Simulation summary

the Mo vacancy on Si-terminated C11b MoSi2(112), top atoms shifted to the lowest form found in the cut's own cell by PBEsol (remark: the same calculation in r2SCAN missed its lab check on pure metals' adatoms; its lowest form is Si vacancy plus Mo vacancy plus Si adatom; a lower path may exist; a lower form of the defect may exist; may depend on the cell's size; this form of the face wouldn't be stable in equilibrium; may not be converged with the cell's size) → activation energy for diffusion perpendicular to [11-1] (formation + migration), stoichiometric crystal at 300 °C 5.76 eV